Formula	Functional	Remark	Energy of the substitutional Ni above the most stable state of Ni there [eV]	Energy of the pair of substitutional Ni and a vacancy on Rh sites above the most stable state of Ni there [eV]	Energy of the Ni interstitial or interstitialcy above the most stable state of Ni there [eV]
GB diffusion of Ni in the Σ5 (210)[001] symmetric tilt GB of fcc Rh	DFT (PBEsol)	the same calculation in r2SCAN missed its lab check	0.00	1.21	0.22